Calculated properties

Crystal, Method, Remark, Result
Pna21 ZnGeN2(100) on P-3m1 CaMg2N2(0001), r²SCAN+rVV10, -, work of separation (WoS) 1.74 J/m2; minimum atom–atom distance between film and substrate 1.85 angstrom; interface dipole potential step ΔV 2.07 eV
triclinic Bi4O7(100)/rhombohedral GeTe(11-20) heterojunction, r²SCAN+rVV10 with HSE06 band edges, -, valence band offset Ev(film) − Ev(substrate) -0.857 eV; conduction band offset Ec(film) − Ec(substrate) 0.528 eV
In(101)/fluorite-type CeO2(111), r²SCAN+rVV10 with HSE06 band edges, -, n-type Schottky barrier height 0.808 eV
tetragonal HfH2(101) deposited on monoclinic AlGa3N4(010) [wurtzite (11-20)], r²SCAN+rVV10, -, minimum atom–atom distance between film and substrate 2.13 angstrom; interface dipole potential step ΔV -0.440 eV
Im-3m Ta(110) on Pmn21 Cu2MgSiS4(110), r²SCAN+rVV10, -, minimum atom–atom distance between film and substrate 2.41 angstrom; interface dipole potential step ΔV 0.881 eV
tetragonal CdZnTe2(100) [zincblende (110)]/rhombohedral SrCN2(01-12) heterojunction, r²SCAN+rVV10 with HSE06 band edges, -, valence band offset Ev(film) − Ev(substrate) 0.819 eV; conduction band offset Ec(film) − Ec(substrate) -2.06 eV
cubic AuZn(111) deposited on trigonal BaMg2As2(0001), r²SCAN+rVV10, -, minimum atom–atom distance between film and substrate 2.56 angstrom; interface dipole potential step ΔV 1.12 eV
kesterite Cu2ZnGeTe4(001) deposited on cubic InAs(100), r²SCAN+rVV10, -, work of separation (WoS) 1.41 J/m2; minimum atom–atom distance between film and substrate 2.36 angstrom
TaC(100)/Bi2Te3 monolayer junction, r²SCAN+rVV10 with HSE06 band edges, "this method failed a lab check: a barrier's change between two contacts, against spectra", p-type Schottky barrier height 1.55 eV
monolayer LaOBr stacked on monolayer In2Se3-down, r²SCAN+rVV10 with HSE06 band edges, -, conduction band offset Ec(top layer) − Ec(bottom layer) 1.62 eV
bcc Na(110) deposited on tetragonal AgAlSe2(101), r²SCAN+rVV10, -, minimum atom–atom distance between film and substrate 2.80 angstrom; interface dipole potential step ΔV -1.72 eV
monolayer Mg(OH)2 stacked on monolayer PbI2, r²SCAN+rVV10 with HSE06 band edges, -, conduction band offset Ec(top layer) − Ec(bottom layer) 3.27 eV